When a sheet of NbSnPtS6 (space group Cm) (1 layer) is calculated with DFT (PBE), the DOS within ~0.2 eV of E_F is 0.356 states/eV per atom.

When a (001) slab of rock-salt indium(III) phosphide (13.6-Å-thick slab) is calculated with DFT (PBEsol), the DOS within ~0.2 eV of E_F is 0.526 states/eV per atom.

When hexagonal molybdenum phosphide is calculated with DFT (PBE), the DOS within ~0.2 eV of E_F is 0.406 states/eV per atom and the Fermi velocity averaged over the Fermi surface is 5.998 10⁵ m/s.

When IrTaSi2 (space group Pmn21) is calculated with DFT (PBE), the DOS within ~0.2 eV of E_F is 0.401 states/eV per atom.